- zinc-blende GaAs, Ta dopant on a Ga site, charge +1, spin 1/2, about D2d symmetry, nucleus: As with 4 Ga at 2.44 to 2.46 Å, 6.2 Å from the atom with the most spin, mean of 8 alike: PBEsol on HSE06 geometries ⁷⁵As NQCC 8.29 MHz, net spin within the atom's Voronoi cell 0.004 electrons